Computed values

vdW-DF2 gives Mg6S5Se (space group C2/m, No. 12) a formation energy of -1.6 eV per atom.
PET-OMat-S (machine-learned potential) gives InMnGe (space group P4/nmm) a formation energy of 0.0 eV per atom.
HSE06 gives TlPS3 (space group Immm) a formation energy of -0.4 eV per atom.
RPA@PBEsol predicts that TiWMn4 (space group F-43m) (remark: doubtful: it includes the strain energy of another functional's geometry) has a formation energy of -0.1 eV per atom.